Calculated properties

- bond scission step Si(CH₃)₂(OC(CF₃)(CHC(CF₃)(O)))(ad) → Si(CH₃)(OC(CF₃)(CHC(CF₃)(O)))(ad) + CH₃(ad) at the (0001) face of Ru: harmonic transition-state theory on rev-vdW-DF2 (remark: this method missed its lab check on barriers) log10 k_fwd (s⁻¹) at 200 °C 10.5, log10 k_fwd (s⁻¹) at 300 °C 10.9, log10 k_fwd (s⁻¹) at 400 °C 11.2, log10 of the reverse rate coefficient in s⁻¹ per surface site at 300 °C, for unit coverages of the reacting species 5.8
- TiSi₂ (space group Fddd), vacancy-assisted nickel migration, replacing titanium, with a titanium-site vacancy as its partner, axes labelled in order of increasing length a, b, c: optB86b-vdW on r2SCAN geometries (remark: not checked against measurements) impurity–vacancy binding energy (positive if attractive) 0.43 eV